Simulation summary

| compound | space group | theory | density [g/cm³] | energy above competing phases [meV/atom] | cohesive energy [eV/atom] | states at Fermi level [per eV per atom] |
|---|---|---|---|---|---|---|
| Pd₆MnZr | P4/mmm | r2SCAN meta-GGA | 10.52 | 1 | 4.80 | 0.58 |